Computed values

r2SCAN run on tetragonal ordered Sn0.25Si0.25Ge0.5 (P-4m2), point defect P_Ge (next to 4 Si), 1-in-16 replacement (remark: doubtful) finished: substitution energy = 0.33 eV
BEEF-vdW run on scandium monotelluride (P63/mmc), substitutional Na on the Sc site, substitution level 1/16 (remark: doubtful: it includes the strain energy of another functional's geometry) finished: substitution energy = -0.16 eV
LDA run on monoclinic Al4 Cu2 Ni1 Rh1 (C2), point defect Pt_Ni, 1-in-4 replacement (remark: doubtful: it includes the strain energy of another functional's geometry) finished: substitution energy = -0.55 eV
rVV10 run on monoclinic Hf2 Se4 Te2 Ti1 (C2/m), point defect Y_Hf, 1-in-6 replacement finished: substitution energy = -0.62 eV
r2SCAN run on LaYAgCu (P4mm), Zn substituting for Cu, 1 in 8 finished: substitution energy = -0.36 eV
r2SCAN run on D022 niobium trialuminide, point defect Re_Nb, 1-in-9 replacement finished: substitution energy = 1.48 eV
PET-OMAD-S (machine-learned potential) run on tetragonal Al1 In1 Sc1 Y1 (P4mm), point defect Hg_In, 1-in-8 replacement finished: substitution energy = -0.07 eV
PBEsol run on tetragonal Ta5 W3 (P4/mmm), point defect Zr_Ta (site 3 of 3), 1-in-20 replacement finished: substitution energy = 0.67 eV
HSE06 run on Mo2Ga2C (P63/mmc), Ir substituting for Mo, 1 in 16 (remark: doubtful) finished: substitution energy = 1.06 eV
vdW-DF-cx run on monoclinic Cd1 I4 Pb1 (C2/m), point defect In_Cd, 1-in-6 replacement finished: substitution energy = 0.38 eV
BEEF-vdW run on monoclinic Br5 Ca4 P1 (C2/m), point defect Sb_P, 1-in-4 replacement (remark: doubtful: it includes the strain energy of another functional's geometry) finished: substitution energy = 1.00 eV
LDA run on tetragonal ordered In0.5Ga0.5Sn (P4/mmm), point defect Tl_In, 1-in-8 replacement (remark: doubtful: it includes the strain energy of another functional's geometry) finished: substitution energy = 0.51 eV
r2SCAN+SOC run on Nb3Ir (Pm-3n), Cd substituting for Nb, 1 in 24 (remark: doubtful) finished: substitution energy = 1.54 eV
HSE06 run on monoclinic Al1 Ga7 N6 P2 (Cm), point defect C_P (next to 1 Al and 3 Ga), 1-in-4 replacement finished: substitution energy = 1.35 eV
HSE06 run on ilmenite-type ZnSiO3 (R-3), Ni substituting for Zn, 1 in 8 (remark: doubtful: it includes the strain energy of another functional's geometry) finished: substitution energy = -0.01 eV
HSE06 run on wurtz-stannite Ag2CdSiS4, point defect Cl_S (site 1 of 3), 1-in-16 replacement (remark: doubtful: it includes the strain energy of another functional's geometry) finished: substitution energy = 1.44 eV
r2SCAN run on double perovskite strontium aluminum tantalate (Fm-3m), point defect Ba_Sr, 1-in-8 replacement finished: substitution energy = 0.44 eV
r2SCAN run on orthorhombic In1 S1 Te1 (Cmcm), point defect Bi_Te, 1-in-12 replacement finished: substitution energy = 0.35 eV
HSE06 run on tetragonal Cu1 In2 Li1 Se4 (I-42m), point defect Ge_In, 1-in-8 replacement (remark: doubtful: it includes the strain energy of another functional's geometry) finished: substitution energy = 1.85 eV
BLYP run on MgZr6Al (P4/mmm), Mn substituting for Mg, 1 in 4 (remark: doubtful: it includes the strain energy of another functional's geometry) finished: substitution energy = 0.54 eV
r2SCAN+D3(BJ)-ATM run on cotunnite HfO2 (Pnma), Si substituting for Hf, 1 in 16 finished: substitution energy = 4.08 eV
HSE06 run on hexagonal Al2 Hf6 Pt1 (P-62m), point defect Cd_Al, 1-in-6 replacement finished: substitution energy = 1.42 eV
PBEsol run on LaHg2Zn (Fm-3m), In substituting for Zn, 1 in 8 (remark: doubtful) finished: substitution energy = -0.42 eV
HSE06 run on monoclinic ordered Mg0.625Zn0.375 (C2/m), point defect Sn_Zn (next to 8 Mg and 4 Zn), 1-in-12 replacement (remark: doubtful) finished: substitution energy = 0.12 eV
r2SCAN run on monoclinic B1 Co2 Ni1 (C2), point defect Pd_Ni, 1-in-8 replacement (remark: doubtful) finished: substitution energy = 0.82 eV
r2SCAN+D3(BJ) run on MgHg3Zn2Te6 (P3m1), In substituting for Hg (site 1 of 3), 1 in 9 (remark: doubtful) finished: substitution energy = 0.13 eV
PBEsol run on tetragonal Ge2 La1 Mg1 Rh1 (I-4m2), point defect Ba_La, 1-in-5 replacement finished: substitution energy = 1.51 eV
LDA run on tetragonal S4 V5 (I4/m), point defect Cl_S, 1-in-12 replacement (remark: doubtful: it includes the strain energy of another functional's geometry) finished: substitution energy = 1.60 eV
PBEsol run on orthorhombic Ga4 N1 P3 (Pmm2), point defect Se_P (site 2 of 2), 1-in-12 replacement finished: substitution energy = 0.08 eV
PBEsol run on ordered Zr0.75Ti0.25S2, point defect As_S (next to 1 Ti and 2 Zr) in a sheet, 1-in-24 replacement (remark: doubtful) finished: substitution energy = 2.54 eV
PBEsol run on rhombohedral Mo4 Nb2 W1 (R3m), point defect Cr_Mo (next to 4 Mo and 4 Nb), 1-in-16 replacement finished: substitution energy = 0.48 eV
r2SCAN run on tetragonal B2 Fe1 Rh5 Ti2 (P4/mbm), point defect Cu_Rh (14-fold site), 1-in-20 replacement finished: substitution energy = 1.32 eV